| crystal | space group | system | method | remark | conduction band minimum below the vacuum level [eV] | experiment |
|---|---|---|---|---|---|---|
| Tl2ZrBr6 | - | (001)-oriented slab, about 12 Å thick (on the ordered crystal's own axes), with Cl for the outermost Br | TM | - | 3.96 | - |
| Ba2InO3Br | P4/nmm | (100) surface, 10.6 Å film | DFT-HSE06 | - | 2.63 | - |
| ordered Hf0.5Ti0.5SSe | - | two-dimensional crystal | DFT-HSE06 | - | 5.19 | - |
| (100) ordered In0.6Ga0.4As0.4Sb0.6 surface | I-4m2 | 4.4 Å film | SOGGA | - | 4.15 | - |
| Cs2PbBrI3 | Immm | (100) surface, 8.8 Å film | DFT-PBEsol | - | 3.20 | - |
| Cs2TlVSe4 | I-42m | (100) surface, 8.4 Å film | DFT-PBEsol | - | 3.76 | - |
| (11-20) Rb2LiIrH6 surface | P-3m1 | 8.9 Å film | TASK | - | 0.38 | - |
| (010) ScAgTe2O8 surface | Cmmm | 3.6 Å film | mBEEF | - | 5.61 | - |
| LuScS2Br2 | - | Te substituting for Br (next to 2 Lu) in a sheet, 1 in 12 | DFT-HSE06 | doubtful | 5.39 | - |
| (110) Ga2NP surface | Pmc21 | 15.2 Å film | v2-sregTM | - | 4.21 | - |
| LiO2Cl | P42/ncm | sheet, 1 layer | rev-vdW-DF2 | - | 2.08 | - |
| (010) BaVSn2F8 surface | P-1 | 11.0 Å film | DFT-r2SCAN | - | 2.24 | - |
| (11-20) KNaTeBr6 surface | P312 | 11.0 Å film | EV93 | - | 4.81 | - |
| ordered In0.5Ga0.5S0.5Se0.5 | P3m1 | two-dimensional crystal, 1 layer | HSE06+D3 | doubtful | 4.18 | - |
| PbSnTe2 | Amm2 | two-dimensional crystal, 3 layers | r²SCAN+rVV10 | doubtful | 3.23 | - |
| (100) KBa2BiO5 surface | Immm | 8.6 Å film | DFT-HSE06 | - | 2.03 | - |
| Sr2SbBr | - | (001)-oriented slab, about 10 Å thick ({100} on the underlying cubic axes), with P for the outermost Sb | DFT-PBEsol | - | 2.42 | - |
| (110) Cs2KIrF6 surface | Fm-3m | 12.8 Å film | BLYP | - | 1.75 | - |
| ordered W0.5Mo0.5SeTe | - | two-dimensional crystal | DFT (LDA) | - | 4.05 | - |
| B7N4P3 | Cm | two-dimensional crystal, 2 layers | rVV10 | doubtful | 3.46 | - |
| (11-20) ordered Cs0.5Rb0.5ZnP surface | P-3m1 | 8.1 Å film | r²SCAN+D3(BJ)-ATM | - | 1.70 | - |
| (110) double perovskite CaHe2ZrF6 surface | - | 9.0 Å film | HSE12 | - | 2.48 | - |
| (11-20) CuBiS2 surface | R-3m | 4.2 Å film | DFT-PBEsol | - | 3.24 | - |
| (010) TlNi3O6 surface | C2/m | 8.4 Å film | DFT-HSE06 | - | 5.00 | - |
| Ba2GeO4 | I4/mmm | (001) surface, 6.5 Å film | DFT (LDA) | - | 1.26 | - |
| (110) PbZrF6 surface | Cmme | 9.3 Å film | DFT-PBEsol | - | 3.22 | - |
| (100) ZnSe surface | P42/mnm | 10.3 Å film | HSEsol | - | 3.62 | ZnSe (F-43m): electron affinity = 4.09 eV (300 K) |
| Bi2InS4Cl | C2/m | (010) surface, 5.8 Å film | DFT-HSE06 | - | 3.93 | - |
| (010) Pb4SnS3Se2 surface | Cm | 4.2 Å film | DFT-r2SCAN | - | 3.08 | - |
| (010) In2GaP2Sb surface | Imm2 | 12.5 Å film | vdW-DF-C09 | - | 3.73 | - |
| ordered Hf0.4Zr0.6Se1.4Te0.6 | Cm | two-dimensional crystal, 2 layers | r²SCAN+D3(BJ) | - | 5.03 | - |
| (100) ordered Cd0.8Zn0.2S0.8Se0.2 surface | Imm2 | 8.1 Å film | DFT (LDA) | - | 4.47 | - |